{"formula": "V4MnMgO12", "sg": "C2, No. 5", "xc": "r2SCAN+U", "valence band effective density of states Nv at 300 K [cm⁻³]": 1.8e+20, "spacing between the uppermost valence band and the next one of like spin [eV]": 0.34, "energy distance to the opposite-spin VBM [eV]": 1.30}
{"formula": "Ba6Sb3P", "sg": "P21/c", "xc": "DFT (r2SCAN)", "electronic band gap at the r2SCAN level without SOC [eV]": 1.16}
{"formula": "CuPdFe", "sg": "C2/m, No. 12", "xc": "DFT (r2SCAN)", "free-carrier plasma frequency [eV]": 6.16, "root-mean-square Fermi velocity [×10⁵ m/s]": 6.39, "figure of merit ρ0λ [×10⁻¹⁶ Ω m²]": 9.93, "minimum plasma frequency [eV]": 5.67, "highest plasma frequency ωp in any direction [eV]": 6.43, "ρλ product along the best axis [×10⁻¹⁶ Ω m²]": 8.11}
{"formula": "Sr2P3", "sg": "Pnna, No. 52", "xc": "DFT (r2SCAN)", "interband contribution to ε2 at 3 eV": 7.4, "interband contribution to ε2 at 5 eV": 8.5}
{"formula": "pyrochlore Tc2Nd2O7", "xc": "DFT (r2SCAN)", "electron effective mass for density of states calculations [mₑ]": 3.5, "300 K effective density of conduction-band states NC [cm⁻³]": 1.6e+20, "CB1–CB2 separation within the CBM spin channel [eV]": 0.00, "effective hole mass [mₑ]": 3.9, "mdh* [mₑ]": 3.5, "valence band effective density of states Nv at 300 K [cm⁻³]": 1.6e+20}
{"formula": "RhMoZr2", "sg": "Fm-3m, No. 225", "xc": "DFT (r2SCAN)", "bulk modulus [GPa]": 168}
{"formula": "PtPd3B", "sg": "Immm, No. 71", "xc": "DFT (r2SCAN)", "minimum palladium–boron bond distance d_min [Å]": 2.06, "minimum platinum–boron bond distance d_min [Å]": 2.10}
{"formula": "W2Li2O7", "sg": "P-1, No. 2", "xc": "DFT (r2SCAN)", "stiffness coefficient c24 [GPa]": 9.2, "stiffness coefficient c25 [GPa]": 4.1, "stiffness coefficient c26 [GPa]": 2.1, "stiffness coefficient c34 [GPa]": 5.2, "stiffness coefficient c35 [GPa]": -5.9, "stiffness coefficient c36 [GPa]": -7.9}
{"formula": "Hf5MnN6", "sg": "C2/m, No. 12", "xc": "DFT (r2SCAN)", "average volume per atom [Å³ per atom]": 11}
{"formula": "TiHfB3", "sg": "Cmcm, No. 63", "xc": "DFT (r2SCAN)", "CIE L*": 77, "CIELAB a*": 0.00, "colour coordinate b*": 1, "metric chroma C*ab": 1}
{"formula": "Ga2RuLa3", "sg": "Pnma, No. 62", "xc": "DFT (r2SCAN)", "mean Bader effective charge QB of La [e]": 1.16, "mean Bader effective charge QB of Ru [e]": -1.32, "mean Bader effective charge QB of Ga [e]": -1.08}
{"formula": "Ga8Cu3Y3", "sg": "C2/m, No. 12", "xc": "DFT (r2SCAN)", "maximum ρλ over the transport axes [×10⁻¹⁶ Ω m²]": 29.4}
{"formula": "PdRhCaGe2", "sg": "I-4m2, No. 119", "xc": "DFT (r2SCAN)", "reflectance at 450 nm [%]": 37, "reflectance at 550 nm [%]": 49, "reflectance at 633 nm [%]": 53, "reflectance at 650 nm [%]": 55}
{"formula": "Cu2LaNaF8", "sg": "I422, No. 97", "xc": "hybrid DFT (HSE06)", "calculated band gap Eg [eV]": 5.5}
{"formula": "AuAg4Mg5", "sg": "P4/mmm, No. 123", "xc": "DFT (r2SCAN)", "small-sphere absorption in water over the 400–700 nm range [μm²/μm³]": 10, "small-sphere absorption in water over the 700–1350 nm range [μm²/μm³]": 2.8}
{"formula": "Ba2OsH6", "sg": "Fm-3m", "xc": "DFT (r2SCAN)", "5p orbital population per Ba atom (occupied states)": 6.0, "barium 5p band centre (filled states only, valence band top at zero) [eV]": -12.56, "5d orbital population per Os atom (occupied states)": 7.5, "osmium 5d band centre (filled states only, valence band top at zero) [eV]": -1.14, "1s orbital population per H atom (occupied states)": 1.3, "hydrogen 1s band centre (filled states only, valence band top at zero) [eV]": -3.23}